hexagonal RhIn3Fe3MnO12 in P63/mmc, #194 / r2SCAN+U / density 6.21 g/cm³ / energy above competing phases 17 meV/atom
orthorhombic Nb2RuO7 in P21212, #18 / r2SCAN+rVV10 / volume 11.4 Å³/atom